Simulation summary

bare Si(100), with buckled dimers (p(2×2)), C atom (in C4H10N; bonded to 2 H, N and C; one of 2 alike) of reacted SiH2(NEt2)2 (split into C4H12NSi (on Si) and C4H10N (on Si)), coverage 0.42 per nm² by HSE06 ΔSCF on r2SCAN+rVV10 geometries (remark: not checked against measurements; other products may be lower) → ΔEB(C 1s) relative to gas-phase bis(diethylamino)silane (C bonded to 2 H, N and C) -0.74 eV
second transition state in the aqueous cleavage of the Si-O bond of Si(OH)3-OH by OH⁻, 4 further explicit waters, etchant at 1 mol/L, associative path; at this point: Si-O breaks by ωB97M-V/SMD//B3LYP-D4 → Si-O Wiberg bond order (bond to the leaving group) 0.22, IAO partial charge of the central Si 1.89 e, IAO partial charge of the leaving oxygen atom -0.90 e
SiGe:Se (F-43m, [Se] = 1.5×10²¹ cm⁻³, 6.25% of the Ge sublattice), periodically doped ordered alloy, neutral impurities, r2SCAN cell parameters from before doping, excluding SOC by TASK on r2SCAN geometries (remark: not checked against measurements; its carriers are neither clearly free nor bound) → ΔEV on doping (host-core aligned) -0.203 eV, remaining spectral weight at the top of the valence band 94 %, VBM weight on Se 3.4 %
wurtzite GaN [P6₃mc], substitutional phosphorus on the nitrogen site paired with substitutional manganese on the gallium site, 0 charge state, spin-2, near-C_3v symmetry by HSE06 hybrid DFT → total gallium spin population 0.09 electrons, total manganese spin population 3.92 electrons, total nitrogen spin population 0.17 electrons, total phosphorus spin population -0.19 electrons
α-Al2O3 [R-3c], C on O's site next to Zn on Al's site, charge -1, spin 1, about C1 symmetry by PBEsol on HSE06 geometries → total aluminum spin population 0.14 electrons, total carbon spin population 1.32 electrons, total oxygen spin population 0.44 electrons, total zinc spin population 0.10 electrons
Mo(C₆H₆)₂* on tetragonal MoSi₂(110) (Mo/Si termination) by optB88-vdW//rev-vdW-DF2 (remark: the same calculation in rev-vdW-DF2 missed its lab check) → chemisorption or physisorption energy (negative if bound) -0.99 eV, formation energy E_f with respect to solid molybdenum and gaseous CH₄ and H₂ 13.14 eV
Ga1 P1 [F4̄3m], interstitial Ni at the core of the 30° Shockley partial dislocation with Ga core atoms, Burgers vector 1/6⟨112⟩, line along ⟨110⟩, glide plane (111), core structure: glide set, with its core atoms paired along the line, one defect per 15.4 Å of line by r2SCAN meta-GGA → nearest-neighbour distance of Ni in the bulk, charge state 0 2.26 Å, Lowdin charge of Ni, bulk defect in charge state 0 0.52 e, bulk defect relaxation volume (q = 0) 6.0 Å3
4H-SiC, hydrogen interstitial defect paired with substitutional germanium on the silicon site, quasi-cubic (k) Si site, total magnetic moment 0 μB for q = +1 and 1 μB for q = 0, metastable configuration for q = +1 by HISS (remark: one charge is never the lowest (negative U); one vibration describes it poorly; from an extrapolated curve; such barriers missed their lab check, and real ones can be far lower) → classical activation energy for electron capture at charge +1, from the CC diagram 0.21 eV, non-radiative electron-capture barrier by Marcus theory, starting from charge state +1 0.21 eV, Marcus barrier height for hole trapping at the defect with charge 0 0.02 eV
cyclo[CH2CH2CH2CHCH] adsorbed on Pt(111) by rev-vdW-DF2 → shortest C–Pt bond length between adsorbate and surface 2.12 Å, longest carbon-carbon bond length in the adsorbate 1.53 Å
otherwise clean GaAs(110) at ε∥ = +1.5%, reaction H* + H* → H2(g) (recombinative desorption) at two bonded surface atoms (Ga-H and As-H), 1.39 nm² slab cell by rev-vdW-DF2//r2SCAN+rVV10 (remark: not checked against measurements) → ΔE_rxn (separated products) 0.02 eV, reaction energy to the adsorbed products, before desorption -0.03 eV, ΔE_des of the gaseous product 0.05 eV
the reaction Al(CH3)I* → Al(CH3)* + I* on Al-terminated D023-ZrAl3(110) by harmonic transition-state theory on RPBE//rev-vdW-DF2 (remark: no saddle was found on the path) → lg(k_rev/s⁻¹) at 300 °C, site-normalised, unit coverages 10.3
cyclic surface species cyclo[CH(SiI)CHCHCHCH] on the mixed silicon/titanium-terminated Ti₅Si₃(0001) face by rev-vdW-DF2 (remark: the program warned about an electronic state; some starts fell apart, so it may be short-lived) → shortest I–Ti bond length between adsorbate and surface 2.87 Å, shortest Si–Ti bond length between adsorbate and surface 2.41 Å, shortest Si_ads–Si_surf distance 2.52 Å, shortest C–Ti bond length between adsorbate and surface 2.05 Å, shortest C–Si bond length between adsorbate and surface 2.13 Å, I–Si bond distance in the adsorbate 2.81 Å
elementary step PF₂* → PF* + F* at the Co/Si-terminated (110) surface of CoSi₂ by harmonic transition-state theory on optB88-vdW//rev-vdW-DF2 (remark: the same calculation in rev-vdW-DF2 missed its lab check on barriers) → log10(k1/s⁻¹), forward step, T = 200 °C 7.4, log10(k1/s⁻¹), forward step, T = 300 °C 8.4, log10(k1/s⁻¹), forward step, T = 400 °C 9.2, lg(k_rev/s⁻¹) at 300 °C, site-normalised, unit coverages 2.4
gaseous ZrF4(OH2), name: aquatetrafluorozirconium by binary-encounter-Bethe (BEB) theory on G0W0 levels//ωB97X-D3(BJ) (remark: not checked against measurements) → total ionisation cross section σ_ion for 15 eV electrons 0.0898 Å², total ionisation cross section σ_ion for 20 eV electrons 1.88 Å², total ionisation cross section σ_ion for 30 eV electrons 5.13 Å², total ionisation cross section σ_ion for 50 eV electrons 8.66 Å², total ionisation cross section σ_ion for 70 eV electrons 10.2 Å², total ionisation cross section σ_ion for 100 eV electrons 10.9 Å²
Nb_5 adsorbed on pristine rutile TiO₂(110), best structure from the search, no reaction with the substrate by rev-vdW-DF2 (remark: the same calculation in r2SCAN+rVV10 missed its lab check; rests on an intact structure that is metastable against reacting with the surface; depends on the slab's thickness) → energy per atom relative to the bulk metal 1.22 eV, binding energy relative to separate adsorbed clusters of 3 and 2 atoms (positive if bound) 2.33 eV
amorphous HfO2 on amorphous In2O3, In atom (bonded to 5 O at 2.12 to 2.31 Å; 2.9 Å from the defect's centre; 3.5 Å into the amorphous In2O3 from the interface) at an O vacancy with 2 N in place of 2 O beside it (charge +6; 0.7 Å into the amorphous In2O3 from the interface) in a stack by HSE06 hybrid DFT (remark: one small model of the interface; includes a wider rearrangement of the stack; an unsure alignment; atoms move off their sites; the defect has rebonded away from its first site) → ground-state IAO charge of In 1.26 e
cubic Y2O3 [Ia-3], Bi on Y's site, charge -1, spin 1/2, on the Y site with 6 O at a mean 2.28 Å, about C3 symmetry, nucleus: Y with 6 O at 2.19 to 2.38 Å, 3.56 Å from the atom with the most spin, mean of 3 alike by DD-PBE0 on HSE06 geometries (remark: this charge is never the stable one) → Voronoi spin population of the atom 0.001 electrons
gas-phase dissociative ionization e⁻ + Mg(NMe2) → Mg + NMe2⁺ (rearranged) + 2 e⁻ by PBE0-D3(BJ)//ωB97X-D3(BJ) (remark: not checked against measurements) → thermochemical threshold Eth(0 K) 7.12 eV
periclase (MgO), hydrogen interstitial defect paired with substitutional scandium on the magnesium site, charge +1, spin 1/2, about C3v symmetry, nucleus: H with 4 O at 1.74 to 1.98 Å, 3 Mg at 1.88 Å and 1 Sc at 1.93 Å, part of the defect and with the most spin by DD-PBE0 on HSE06 geometries (remark: this charge is never the stable one) → isotropic ¹H HFCC a_iso 1111 MHz, T(¹H) (A∥ = A_iso + 2T) 2.04 MHz, Voronoi spin population of the atom 0.474 electrons
single oxygen atom on the (110) face of silver by r2SCAN+rVV10 → nearest-neighbor Ag distance at the lowest-energy site 2.22 Å, adatom height at the lowest-energy site, relative to the outermost atom of the clean surface 0.59 Å, net atomic charge from Bader analysis at the most stable site -1.01 e, magnitude of the adatom's Hirshfeld magnetic moment (spin only) at the lowest-energy site 0.00 Bohr magnetons
bare AlN(10-10), N atom (bonded to 2 C and Hf) of intact adsorbed Hf(NMe2)4, coverage 0.59 per nm² by r2SCAN on r2SCAN+rVV10 geometries (remark: partly dissociated, with a bond stretched by over 18%) → ground-state partial charge on N from Bader analysis -1.28 e, N Bader charge (core-hole state, incl. hole charge) -1.20 e, Bader electrons gained by the adsorbate upon core-hole creation (overestimates the charge transfer) 0.26
N-terminated ε-TaN(101̄1) with subsurface interstitial F, most favorable subsurface site in the 2.15–4.3 Å depth range for the most weakly adsorbed atom at a coverage of 4.8 F atoms per nm² (4 per supercell), the rest left on the surface by r2SCAN+rVV10 on rescaled rev-vdW-DF2 geometries (remark: the same calculation in rev-vdW-DF2 missed its lab check on pure metals) → relative energy (on-surface fluorine taken as zero) 3.24 eV
an O vacancy with added N near the interface of amorphous Al2O3 on amorphous InGaZn4O7, 0.2 Å into the amorphous Al2O3 from interface 1 by HISS (remark: one site in one model; the defect moves or rebonds away from this site; includes a wider rearrangement of the stack; the same calculation in HSE06 missed its lab check) → +4/+2 trap level above the valence band edge of amorphous InGaZn₄O₇ 1.56 eV
Se atom substituting the N of an N dangling bond with two Si back-bonds near the interface of Si₂N₂O with Si(001), 0.4 Å deep in a-Si₂N₂O, measured from interface 1 by HSE06 hybrid DFT (remark: one site in one model) → total spin magnetic moment (q = +1) 1 Bohr magnetons, nearest-neighbor distance of the Se atom, to Si, charge state +1 2.224 Å, IAO charge of the Se atom, charge state +1 -0.11 e, largest local magnetic moment by Hirshfeld analysis, on Se, charge state +1 0.24 Bohr magnetons
gas-phase reaction VCl3(NMe2) → VCl3 + NMe2 by a collision-limit estimate on CCSD(T)//PBE0-D3(BJ) (remark: not checked against measurements; the program warned about an electronic state) → log10 of the upper-bound first-order rate constant (s⁻¹) in the high-pressure limit at 200 °C -12.8, log10 of the upper-bound first-order rate constant (s⁻¹) in the high-pressure limit at 300 °C -7.2, log10 of the upper-bound first-order rate constant (s⁻¹) in the high-pressure limit at 400 °C -3.3
third saddle point along the reaction path for V–O bond rupture by HCl in water-solvated VO(OH)₂-OVO(OH)₂ (cluster model for V₂O₅), 3 further explicit waters, etchant at 1 mol/L, its parts already together, a path on which the metal first binds the new group; at this point: V-O breaks by ωB97M-V/SMD//B3LYP-D4 → V-O Wiberg bond order (bond to the leaving group) 0.07, IAO partial charge of the central V 1.33 e, IAO partial charge of the leaving oxygen atom -0.77 e
SiH3SiHSiH3 adsorbed on Si-terminated C54-TiSi2(111) precovered with 10.3 CH3 per nm², 1.36 nm² cell by RPBE//rev-vdW-DF2 (remark: the same calculation in rev-vdW-DF2 missed its lab check on clean surfaces; the surface itself rearranges; the layer has a lower arrangement that the search missed; may include a further rebuilding of the surface) → formation energy relative to SiH₄(g) and H₂(g) 1.81 eV
reaction H2O2* → 2 OH* on Rh(111) precovered with 1.9 (MeCp) per nm², simulation cell of 1.57 nm² in the surface plane by rev-vdW-DF2 (remark: this method missed its lab check on clean surfaces' barriers; any barrier to entering the layer is left out) → Ea,app (from the gas-phase reactant) -0.67 eV
diamond(100)-(2×1), with one H on each dimer atom, etch step (*C)2(*CH)CH + HCl(g) → (*C)2CHCl + *CH2 (HCl breaking the C-C dimer bond), 1.01 nm² cell by HSE06-D3(BJ)//r2SCAN+rVV10 with a CCSD(T) cluster correction (remark: r2SCAN+rVV10 missed its lab check on barriers; a higher saddle may lie on the way; the saddle covers only a later part of the step; the saddle covers only part of the step) → ΔE‡_rev 0.79 eV
tetragonal PbTiO₃ [P4mm], substitutional cobalt on the lead site by HSE06 hybrid DFT (remark: less sure for a partly filled d or f shell; the host's gap is unsure; this method missed its lab check) → acceptor level (0/-) below Ec 0.19 eV
C1 Nb1 [Fm3̄m], stretched along [111], otherwise unconstrained by r2SCAN meta-GGA (remark: past the first instability in r2SCAN) → Nb-C bond length (most elongated bond of this type) under a tensile strain of 27.5% 2.393 Å, Nb-C bond length (most elongated bond of this type) under a tensile strain of 30% 2.409 Å, Nb-C bond length (most elongated bond of this type) under a tensile strain of 32.5% 2.423 Å, Nb-C bond length (most elongated bond of this type) under a tensile strain of 35% 2.438 Å, Nb-C bond length (most elongated bond of this type) under a tensile strain of 37.5% 2.453 Å, Nb-C bond length (most elongated bond of this type) under a tensile strain of 40% 2.465 Å
a bilayer of GaSe-type Ga2SSe (S-Ga-Ga-Se from the bottom) in AbbA BccB stacking, sites lettered from the bottom, anions in capitals by HSE06 on r2SCAN+rVV10 geometries (remark: not checked against measurements) → calculated band-gap energy 2.59 eV